Computed values

PdTl₂Br₄Cl₂ [I4/mmm] was studied in HSE06 (remark: doubtful: the cell and its end members may not have kept one structure), where its enthalpy of mixing ΔH_mix from the Fm3̄m end members PdTl₂Cl₆ and PdTl₂Br₆ equals 1.166 meV atom⁻¹.